Formula; Symmetry; Functional; Result
Cs2TlCrCl6 (cesium thallium chromium chloride); Fm-3m, no. 225; r2SCAN+U+rVV10; "per-atom electron population of the occupied Cs(5p) states 6.0; normalized first moment of the occupied Cs 5p projected density of states about the VBM -6.76 eV; per-atom electron population of the occupied Tl(6s) states 1.9; normalized first moment of the occupied Tl 6s projected density of states about the VBM -2.91 eV; per-atom electron population of the occupied Tl(6p) states 0.9; per-atom electron population of the occupied Cr(3d) states 4.5"
Y3RhIn3Sn2 intermetallic; P-62m, no. 189; r2SCAN; "per-atom electron population of the occupied Y(4d) states 2.1; centroid of the occupied Y 4d PDOS (EF = 0) -2.44 eV; per-atom electron population of the occupied Rh(4d) states 8.4; centroid of the occupied Rh 4d PDOS (EF = 0) -2.67 eV; per-atom electron population of the occupied In(5s) states 1.0; centroid of the occupied In 5s PDOS (EF = 0) -6.46 eV"
Ca2Cu4Zn3Al intermetallic; P-4m2, no. 115; r2SCAN; "per-atom electron population of the occupied Cu(3d) states 9.8; centroid of the occupied Cu 3d PDOS (EF = 0) -3.19 eV; per-atom electron population of the occupied Zn(3d) states 10; centroid of the occupied Zn 3d PDOS (EF = 0) -7.44 eV; per-atom electron population of the occupied Al(3p) states 3.1; centroid of the occupied Al 3p PDOS (EF = 0) -2.78 eV"
AcScPuO6 (actinium scandium plutonium oxide); P-31c, no. 163; r2SCAN+U; "per-atom electron population of the occupied Pu(6d) states 1.5; normalized first moment of the occupied Pu 6d projected density of states about the VBM -3.70 eV; per-atom electron population of the occupied Pu(5f) states 4.7; normalized first moment of the occupied Pu 5f projected density of states about the VBM -2.05 eV; per-atom electron population of the occupied O(2p) states 4.6; normalized first moment of the occupied O 2p projected density of states about the VBM -2.59 eV"
LaIrCuGa5; Imm2; r2SCAN; "per-atom electron population of the occupied La(5d) states 2.1; centroid of the occupied La 5d PDOS (EF = 0) -2.70 eV; per-atom electron population of the occupied La(4f) states 0.2; centroid of the occupied La 4f PDOS (EF = 0) -1.54 eV; per-atom electron population of the occupied Ir(5d) states 8.1; centroid of the occupied Ir 5d PDOS (EF = 0) -3.16 eV"
LaCoAl4; Cmcm; r2SCAN; "per-atom electron population of the occupied Al(3p) states 2.1; centroid of the occupied Al 3p PDOS (EF = 0) -3.06 eV"
Y2CoPtAl4; Amm2; r2SCAN; "per-atom electron population of the occupied Y(4d) states 2.1; centroid of the occupied Y 4d PDOS (EF = 0) -2.25 eV; per-atom electron population of the occupied Co(3d) states 8.0; centroid of the occupied Co 3d PDOS (EF = 0) -1.37 eV; per-atom electron population of the occupied Pt(5d) states 9.0; centroid of the occupied Pt 5d PDOS (EF = 0) -4.27 eV"
Sc4Ni2RhZn intermetallic; R-3m, no. 166; r2SCAN; "per-atom electron population of the occupied Zn(3d) states 9.9; centroid of the occupied Zn 3d PDOS (EF = 0) -7.49 eV"
Y7Al2Te2 (yttrium aluminum telluride); Imm2, no. 44; r2SCAN; "per-atom electron population of the occupied Te(5p) states 4.5; centroid of the occupied Te 5p PDOS (EF = 0) -4.27 eV"
NbMnAs2 (niobium manganese arsenide); Pnma, no. 62; r2SCAN; "per-atom electron population of the occupied As(4p) states 3.7; centroid of the occupied As 4p PDOS (EF = 0) -4.09 eV"
YPd2Au5 intermetallic; Pbam, no. 55; r2SCAN; "per-atom electron population of the occupied Y(4d) states 2.1; centroid of the occupied Y 4d PDOS (EF = 0) -3.55 eV; per-atom electron population of the occupied Pd(4d) states 9.4; centroid of the occupied Pd 4d PDOS (EF = 0) -2.57 eV; per-atom electron population of the occupied Au(5d) states 9.7; centroid of the occupied Au 5d PDOS (EF = 0) -4.48 eV"
SrSnBi2 intermetallic; P4/mmm, no. 123; r2SCAN+rVV10; "per-atom electron population of the occupied Sn(5s) states 1.8; centroid of the occupied Sn 5s PDOS (EF = 0) -6.86 eV; per-atom electron population of the occupied Sn(5p) states 2.6; centroid of the occupied Sn 5p PDOS (EF = 0) -2.54 eV; per-atom electron population of the occupied Bi(6s) states 1.9; centroid of the occupied Bi 6s PDOS (EF = 0) -10.94 eV"